[r²SCAN] TiN (space group Fm-3m), ordered alloy with Zr substituting for 1 of 8 Ti atoms, neutral Ti7ZrN8 cell of symmetry Fm-3m, in tension along [100], other stresses relaxed: shortest Ti-N distance (among the unstrained crystal's neighbours, at the highest stress) = 2.04 Å, longest Ti-N distance (among the unstrained crystal's neighbours, at the highest stress) = 2.47 Å, shortest Zr-N distance (among the unstrained crystal's neighbours, at the highest stress) = 2.16 Å, longest Zr-N distance (among the unstrained crystal's neighbours, at the highest stress) = 2.46 Å